compound & space group & case & method & remark & vertical emission energy if radiative (electron capture at charge +2) [eV] & vertical photoionization energy (electron release from charge +1) [eV] \\
\hline
monoclinic hafnium oxide & P2_1/c & interstitial iridium, spin state with total moment 1 μB for defect charge +2 and 0 μB for defect charge +1 & HSE06 hybrid DFT & such energies were too low in their lab check & 2.40 & 4.31 \\